formula, space group, case, functional, remark, result
"bare, unpassivated NiSi(010) (space group No. 62, Pnma setting, b shortest)", -, "surface Si atom (bonded to 4 Ni and Si, and to C of the adsorbate; level with the adsorbate-free surface's top heavy atom) beside intact adsorbed CF3COOH, areal coverage of 0.89 per square nanometer", PBEsol ΔSCF on r2SCAN+rVV10 geometries, "its lab check passed, but had no case like this; the thin slab distorts; the surface is metastable, as it has a lower form; at best metastable, as a reacted form is lower", "Si 2p3/2 BE (vs. EF, one-point calibration to experiment) 99.51 eV; binding energy offset of the silicon 2p3/2 photoemission peak from the substrate's own peak -0.26 eV"
"m-Hf0.5Zr0.5O2 (110) slab in vacuum (P21/c, 10 cation layers)", -, "alternately stacked hafnium and zirconium planes, uncoated", r2SCAN+rVV10, not checked against measurements, surface excess stress parallel to the cell edge of length 5.27 Å (positive values indicate tension) -2.53 N/m; surface stress σs perpendicular to the 5.27 Å cell vector (negative if compressive) 1.52 N/m; absolute value of the shear surface stress τxy with x parallel to the 5.27 Å lattice vector 0.23 N/m
amorphous Si3N4 functionalized with NH2 (4.3/nm²) and NH (4.3/nm²), -, "etch step (*N)2Si(OH)2 + H2O(g) → (*N)Si(OH)3 + *NH (H2O breaking the Si-N back bond; once the site has reacted with 1 H2O), 1.16 nm² slab cell, reaction at the Si with starting bonds of 1.63 and 1.66 Å to O and 1.75 and 1.79 Å to N, of which the 1.75 Å one is cleaved", r2SCAN+rVV10, "one patch of a glass that a learned potential made; one site of one small amorphous model; the surface is metastable, as it has a lower form", "energy of the highest occupied state of the initial slab, referenced to vacuum -4.94 eV; E_LUMO (slab, before reaction, vs. vacuum) -1.01 eV; outward dipole moment of the cell at the TS relative to the unreacted surface -0.07 e Å; charge q on the reacting Si at the TS geometry by Hirshfeld partitioning 0.51 e"
gas-phase reaction W(NtBu)2Me2 → W(NtBu)2Me + Me, -, -, a collision-limit estimate on PBE0-D3(BJ), not checked against measurements, "maximum possible log10 k∞ at 200 °C, k∞ in s⁻¹ -17.2; maximum possible log10 k∞ at 300 °C, k∞ in s⁻¹ -10.9; maximum possible log10 k∞ at 400 °C, k∞ in s⁻¹ -6.6"
OH-terminated amorphous Al2O3 (7.2 OH nm⁻²), -, "reaction Mo(cht)(CO)3 → Mo(cht)(CO)2* + CO (Mo(cht)(CO)3 = tricarbonyl(cycloheptatriene)molybdenum) at a full inhibitor layer of ethanol (bound by EtOH + OH* → C2H5O* + H2O; 5.4 per nm²), less one molecule per cell,, slab cell with a surface area of 1.11 nm²", r2SCAN+rVV10, not checked against measurements; a spectator ligand has slipped on or left its metal; one patch of a glass that a learned potential made; the slab has a lower form, ΔE_rxn (separated reactants → adsorbed products) 1.64 eV
cubic iridium, Fm-3m, "relaxed [100] tensile loading at a fixed hydrostatic pressure of −2 GPa, stress and strain measured from equilibrium at that pressure", DFT (r2SCAN), past the first instability in r2SCAN, true stress σ at a tensile strain of 12.5% 43.7 GPa; true stress σ at a tensile strain of 15% 47.1 GPa; true stress σ at a tensile strain of 17.5% 49.0 GPa; true stress σ at a tensile strain of 20% 50.0 GPa; true stress σ at a tensile strain of 22.5% 50.1 GPa; true stress σ at a tensile strain of 25% 49.9 GPa
substitutional fluorine impurity (F_O) in an amorphous oxide of In and Zn in the atomic ratio 1:1, -, "averaged over sites, Fermi level at EC, chemical potentials from ½F2 and ½O2", HSE06 (relaxed in HSE06), "a learned potential made the glass; not checked against measurements; the sites that gave a value needn't be typical; some sites trap no further electrons; some of its traps are shallow in r2SCAN, and may ionise in a larger cell", ΔEf (charge -1) 0.95 eV
RuF* → Ru* + F* on I-precovered Ru(0001) (5.9 I/nm²), -, lateral cell area: 1.02 nm², r2SCAN+rVV10//rev-vdW-DF2, "the same calculation in rev-vdW-DF2 missed its lab check on clean surfaces' barriers; the barrier may be too high, as the path starts above the reactants' lowest state", "energy barrier for the surface reaction from the adsorbed initial state 0.64 eV; reverse activation barrier from the separately adsorbed products 0.58 eV; ΔΔE_TS (covered − clean, each vs. gas phase) 0.32 eV"
one Zr atom on free-standing pristine monolayer h-BN, -, at the transition state for passing through, r2SCAN+rVV10, -, sheet deformation energy 13.29 eV
amorphous form of Ga2O3, -, "Ga atom (neighbours O at 1.84, 1.85, 1.89 and 1.91 Å; nearest metal Ga at 3.01 Å; 4.41 Å from the defect) at an O vacancy holding one H (charge 0; as H on metal; the missing O was bonded to 3 Ga; nearest metals Ga at 1.8 Å, Ga at 1.8 Å, Ga at 2.5 Å, Ga at 3.1 Å and Ga at 3.4 Å)", HSE06 on r2SCAN geometries, a learned potential made the glass; this form is never the stable one in HSE06, Ns↑ − Ns↓ in the atom's PAW sphere 0.005 electrons; np↑ − np↓ within the atomic PAW sphere 0.005 electrons; on-site d spin population (PAW sphere) 0.001 electrons
gas-phase dissociation SbMe2(NCO) → SbMe(NCO) + CH3, -, -, CCSD(T)//ωB97X-D3(BJ), not checked against measurements, bond dissociation energy at 0 K 2.53 eV
Li interstitial in a-CaMgSi2O6, -, "q = +1, cell-to-cell mean", DFT (r2SCAN), not checked against measurements; a learned potential made the glass, Em for migration 10 Å away from the lowest-energy site 1.11 eV